Simulation summary

1. Nd2Fe2Pb (P4/mbm): GGA-PBE lattice constant a 7.489 Å, lattice constant c 4.141 Å